Calculated properties

compound & space group & system & method & remark & result \\
\hline
Pt-site Zr in free-standing 1T-PtSe₂ single layer & - & - & r²SCAN+rVV10 + spin-orbit coupling & such values missed their lab check & (+/0) defect level above the top of the valence band -0.25 eV; (+/0) defect level below the bottom of the conduction band 1.64 eV; (+1/0) charge transition level relative to the vacuum level -6.00 eV; (0/-) defect level above the top of the valence band 1.65 eV; (0/-) defect level below the bottom of the conduction band -0.26 eV; (0/-1) charge transition level relative to the vacuum level -4.10 eV \\
Al₇InN₈ & Cm, no. 8 & Mo interstitial (Moᵢ), alloy with an ordered atomic arrangement & DD-RSH-CAM & a lower state may be missing; less sure for a partly filled d or f shell; this method missed its lab check & (+/0) defect level below the bottom of the conduction band 0.67 eV \\
gallium antimonide & F4̄3m, no. 216 & compressed along the [111] axis, cell otherwise free to relax & DFT (r2SCAN) & past the first instability in r2SCAN & E_strain at 16% compressive strain 241.7 meV/atom; E_strain at 18% compressive strain 301.7 meV/atom; E_strain at 20% compressive strain 362.8 meV/atom \\
isolated Mn adatom at a close-packed step edge of Al(100) & - & - & transition-state theory on r²SCAN+rVV10 & this method missed its lab check on barriers; the adatom is metastable, as it's lower once it enters or rearranges the surface & per-path rate constant for hopping along the foot of the step at 25 °C 6e+06 s⁻¹; per-path rate constant for hopping along the foot of the step at 100 °C 8.8e+07 s⁻¹; per-path rate constant for hopping along the foot of the step at 250 °C 1.9e+09 s⁻¹; per-path rate constant for hopping along the foot of the step at 400 °C 1e+10 s⁻¹ \\
ZnInGaO4 & R3m & Be on In's site, ordered model, charge -1, Be relaxed off the site, no free-carrier scattering, 1e20 defects/cm³ & HSE06 (partly with r²SCAN force constants) + T-matrix and Boltzmann transport & the same calculation in r2SCAN missed its lab check on dopants that give free carriers; the defect's scattering is probably a little low; the real, disordered material conducts heat much less well & average rate of phonon scattering by defects at 1.5 THz from bond-stiffness changes alone 1.8 ns⁻¹ \\
a-InGaZnO (In:Ga:Zn = 2:1:2) & - & nearest metal to an H on metal at interstitial H (charge -1) & LAK ΔSCF on r²SCAN geometries & not checked against measurements; a learned potential made the glass; without the cell's charged background, about 0.2 eV higher per unit of positive charge; some sites aren't minima in HSE06; some sites include a lasting rearrangement of the glass; most sites probably have a lower form & mean shift in In 3d core-electron binding energy (ΔCEBE) across 7 sites where the atom is indium, measured from that element's average in the defect-free film -0.07 eV; minimum In 3d core-level binding-energy shift over 7 In sites (relative to the In mean in the defect-free film) -0.47 eV; ΔBE(In 3d) relative to the In mean in the defect-free film (max of 7 In sites) 0.19 eV; In 3d XPS binding energy shift from the indium average of the defect-free film, mean of the 3 sites coordinated to 4 O and 1 H -0.14 eV; In 3d XPS binding energy shift from the indium average of the defect-free film, mean of the 3 sites coordinated to 5 O and 1 H -0.10 eV \\
the sublimation In2(C5H10N)2(Me)4(s) → In2(C5H10N)2(Me)4(g) (C5H10N has SMILES [NH-]C1CCCC1) & - & molecular crystal, space group P21, hypothetical packing copied from the Al analogue & rev-vdW-DF2 & this method missed its lab check on differences between like compounds; the real compound may be bridged, and far less volatile & ΔZPVE (solid → vapor) -5.1 kJ/mol \\
non-crystalline Ga-Zn oxide of metal composition Ga:Zn = 1:2 & - & O atom (bonded to 2 Ga and 1 Zn; 2.61 Å from the defect) at an O vacancy (charge 0; the missing O was bonded to 2 Ga and 2 Zn; nearest metals Ga at 1.5 Å, Zn at 1.5 Å, Ga at 1.9 Å, Zn at 2.9 Å and Ga at 3.5 Å) & DFT (r2SCAN) & not checked against measurements; a learned potential made the glass; with the core hole its sign may differ & initial-state O 1s core-level binding energy shift relative to the O average in the defect-free film -0.03 eV; initial-state oxygen 1s core-electron binding energy minus that of the same atom without the defect -0.14 eV \\
cubic yttria & - & Zr incorporated on the Y sublattice complexed with Zr incorporated on the Y sublattice (Zr_Y–Zr_Y), charge -1, spin 1/2, on the Y site with 6 O at a mean 2.28 Å and the Y site with 6 O at a mean 2.28 Å, about C1 symmetry, nucleus: Y with 6 O at 2.25 to 2.36 Å, 3.76 Å from the atom with the most spin & PBEsol on HSE06 geometries & - & N↑ − N↓ in the atom's Voronoi cell 0.067 electrons \\
SiMe3Cl adsorbed on AlN(10-10), with one F on each top Al and one H on each top N & - & molecular adsorption, coverage 1.08 nm⁻² & r²SCAN+rVV10 & - & shortest nonbonded Cl···H distance between adsorbate Cl and surface H 2.63 Å; maximum change in Si–Cl bond length upon adsorption 0.020 Å \\
a single S adatom on bare InP(110) & - & - & HSE06+D3(BJ)//r²SCAN+rVV10 & not checked against measurements; probably depends on the cell's size & adatom binding energy relative to the free atom (negative = bound) -3.234 eV \\
thermal ALD of NiSi on Ni/Si-terminated NiSi(010) (axes b < a < c) from Ni(EtCp)2, then SiH2I2 & - & doses: 10 Pa for 2 s then 100 Pa for 10 s, with 5 s purges & a mean-field microkinetic model on optB88-vdW//rev-vdW-DF2 (worse than guessing on published processes) & this model missed its lab check; growth from the precursor alone may be false; the model has no sink for the precursor's carbon, so any that stays limits growth; some by-products' volatility is assumed; self-limited growth, off the film's composition, with solid SiC favoured; the amount may depend on the film's assumed reach; the precursor alone deposits more if its residues can form a compound; growth that counts as self-limited may still rise with the dose & net Ni deposition per ALD cycle at 400 °C 4.2 atoms/nm²; net Si deposition per ALD cycle at 400 °C 8.0 atoms/nm² \\